formula  symmetry  system  functional  result  observed
rock-salt BaTe  -  biaxial ε_∥ = -1%, (001) plane  DFT-PBEsol  ρ 5.342 g/cc; average nearest-neighbor distance 3.439 Å; shortest Ba–neighbor distance in the first coordination shell 3.439 Å; longest Ba–neighbour distance in the first coordination sphere 3.482 Å; lattice strain perpendicular to the (001) planes 0.221 %  unstrained BaTe (Fm-3m): density 5.13 g/cm³ (298 K)
InAlNSb  R3m, no. 160  -  DFT-PBEsol  ρ 5.408 g/cc; average nearest-neighbor distance 2.154 Å; lattice parameter a 3.878 Å; c-axis lattice parameter 19.64 Å; first-shell ⟨d⟩ at the Al site 1.860 Å  -
CaAl₂Se₄  I4̄, no. 82  -  DFT-PBEsol  ρ 3.844 g/cc; average nearest-neighbor distance 2.471 Å; lattice parameter a 6.588 Å; c-axis lattice parameter 8.159 Å; avg. NN distance at the Ca site (4 neighbors) 2.956 Å  -
ordered Hf₀.₇₅Ti₀.₂₅N  P4/mmm, no. 123  -  DFT-PBEsol  ρ 12.12 g/cc; average nearest-neighbor distance 2.172 Å; lattice parameter a 3.144 Å; c-axis lattice parameter 8.864 Å; avg. NN distance at the Ti site (6 neighbors) 2.207 Å  -